Q: What does r2SCAN+rVV10 give for one F atom on a free-standing hexagonal BN monolayer with one N atom and its three nearest neighbours removed and each of the 6 pore-edge atoms saturated by one H (as landed)?
A: The harmonic wavenumber of the guest with the sheet held still (highest mode) is 584 cm-1, the harmonic wavenumber of the guest with the sheet held still (2nd highest mode) is 270 cm-1 and the harmonic wavenumber of the guest with the sheet held still (3rd highest mode) is 240 cm-1.

Task: estimate the r2SCAN+rVV10 result for one P atom interacting with a free-standing 1H-WS<sub>2</sub> monolayer containing one V_S on its top face (permeation TS) (remark: bonds of the sheet break open; new bonds form within the sheet; a lower path may be missing).
Answer: harmonic wavenumber of the guest with the sheet held still (highest mode) 599 cm-1, harmonic wavenumber of the guest with the sheet held still (2nd highest mode) 336 cm-1 and harmonic wavenumber of the guest with the sheet held still (3rd highest mode) 239 cm-1

Task: estimate the r2SCAN+rVV10 result for one Br atom on free-standing monolayer h-BN with an O-substituted single B vacancy (its 3 rim atoms replaced by O) (as landed) (remark: within the noise).
Answer: harmonic wavenumber of the guest with the sheet held still (highest mode) 94 cm-1, harmonic wavenumber of the guest with the sheet held still (2nd highest mode) 34 cm-1 and harmonic wavenumber of the guest with the sheet held still (3rd highest mode) 30 cm-1

Task: estimate the r2SCAN+rVV10 result for one N<sub>2</sub> molecule on suspended graphene with a pore of one removed hexagon (six atoms) (permeation TS) (remark: a lower path may be missing; the gas bonds to the opening on its way, and may stay there; the molecule can also react with the sheet; within the noise).
Answer: harmonic wavenumber of the guest with the sheet held still (4th highest mode) 98 cm-1 and harmonic wavenumber of the guest with the sheet held still (5th highest mode) 86 cm-1